[AM05] Cs2KHSe2O8 (C2/m, No. 12): electron band mass = 0.57 m_e
[SG4] CsPbAs (R3m, No. 160): electron band mass = 0.30 m_e
[AM05] Cs5AuBr4 (I4/mmm): electron band mass = 0.46 m_e
[HLE16] SrCuO4 (P-1, No. 2) (remark: doubtful): electron band mass = 3.08 m_e
[r2SCAN+D3(BJ)] In2S2Se (R-3m, No. 166): electron band mass = 0.25 m_e
[r2SCAN meta-GGA] ScInS2 (P63/mmc, No. 194): electron band mass = 0.41 m_e
[rVV10] SnGeBi4Te8 (P2/m, No. 10): electron band mass = 0.12 m_e
[r2SCAN meta-GGA] rutile (TiO2) (remark: doubtful): electron band mass = 0.89 m_e [lab value: TiO2 (anatase, I41/amd): electron mass = 1 m_e (approximate)]